Formula	Space group	Case	Method	Remark	Result
one Ta adatom on free-standing monolayer 1H-MoS2 with three vacant S columns around one ring	-	where it lands	r2SCAN+rVV10	-	net Bader charge of Ta 0.81 e; Hirshfeld-partitioned spin magnetization on Ta 0.03 μB; net spin magnetization 1 μB; d_min(Ta–Mo) 2.54 Å; d_min(Ta–S) 2.63 Å
single Ta adatom on a free-standing pristine 1H-WSe2 monolayer	-	where it lands	r2SCAN+rVV10	-	net Bader charge of Ta 0.72 e; Hirshfeld-partitioned spin magnetization on Ta 3.03 μB; net spin magnetization 5 μB; d_min(Ta–Se) 2.52 Å; d_min(Ta–W) 3.20 Å
Al	Fm-3m	Ta on a lattice site, 108-site supercell	r2SCAN	-	Ta Bader charge -1.00 e; d_min(Ta-Al) 2.81 Å; off-center displacement of Ta 0.00 Å; coordination number of Ta 12; defect relaxation volume 1.5 Å^3; isotropic elastic dipole P_iso 0.8 eV
amorphous HfO2 between TaN(001) electrodes	-	Ta atom (bonded to 6 N at 2.15 to 2.27 Å and 1 Ta at 2.85 Å; 4.3 Å into the electrode from the electrode's outer plane) in a stack	r2SCAN	one small model of the interface	topological (Bader) charge of Ta in the ground state 1.88 e
bare cubic TaN(100), distorted	-	surface Ta atom (bonded to 5 N, and to Br of the adsorbate; 0.5 Å below the adsorbate-free surface's top heavy atom) beside reacted HBr (split into Br (on Ta) and H (on Ta)), coverage 0.65 per nm²	r2SCAN on r2SCAN+rVV10 geometries	the thin slab distorts; the surface is metastable, as it has a lower form; other products may be lower	Q_Bader of Ta (ground state) 1.95 e; Ta Bader charge (core-hole state, incl. hole charge) 1.45 e